First-principles data

## thermal Ir ALD (precursor: Ir(C₂H₄)₂(acac), reactant: O₃, substrate: Ir(111)), doses: 10 Pa for 2 s then 100 Pa for 10 s, with 5 s purges, acac: acetylacetonate
a mean-field microkinetic model on optB88-vdW//rev-vdW-DF2 (worse than guessing on published processes) results
remark: this model missed its lab check; the model has no sink for the precursor's carbon, so any that stays limits growth; saturation is unsure, as dense layers rebuild the surface
lower limit of the ALD temperature window (scanned from 50 to 400 °C): 200 °C

## thermal ALD of Mo on Mo(110) from MoCl4, then Si2H6, doses: 10 Pa for 2 s then 100 Pa for 10 s, with 5 s purges
a mean-field microkinetic model on optB88-vdW//rev-vdW-DF2 (worse than guessing on published processes) results
remark: this model missed its lab check; some by-products' volatility is assumed
lower limit of the ALD temperature window (scanned from 50 to 400 °C): 350 °C

## thermal atomic layer deposition of ruthenium on Ru(0001) from alternating pulses of Ru(CH₂CHCH₂)₂(1,5-cyclooctadiene) and N₂H₄, doses: 10 Pa for 2 s then 100 Pa for 10 s, with 5 s purges, cod: 1,5-cyclooctadiene
a mean-field microkinetic model on r2SCAN+rVV10//rev-vdW-DF2 (worse than guessing on published processes) results
remark: this model missed its lab check; the model has no sink for the precursor's carbon, so any that stays limits growth
lower limit of the ALD temperature window (scanned from 50 to 400 °C): 400 °C

## Rh(C₂H₄)₂(acac)/O₂ thermal ALD of Rh on Rh(111) with an additional H₂ pulse at the end of each cycle, doses: 10 Pa for 2 s then 100 Pa for 10 s then 100 Pa for 10 s, with 5 s purges, acac: acetylacetonate
a mean-field microkinetic model on r2SCAN+rVV10//rev-vdW-DF2 (worse than guessing on published processes) results
remark: this model missed its lab check; the model has no sink for the precursor's carbon, so any that stays limits growth; the slab's lower magnetic state isn't used
lower limit of the ALD temperature window (scanned from 50 to 400 °C): 100 °C

## thermally driven ALD of TiSi₂ on the silicon-terminated (021) plane of its C49 polymorph (cell edges b > c > a), dosing TiBr₄ and then SiH₄, doses: 10 Pa for 2 s then 100 Pa for 10 s, with 5 s purges
a mean-field microkinetic model on rev-vdW-DF2 (worse than guessing on published processes) results
remark: this model missed its lab check; some by-products' volatility is assumed
lower limit of the ALD temperature window (scanned from 50 to 400 °C): 250 °C
high-temperature end of the ALD window for a scan from 50 to 400 °C: 400 °C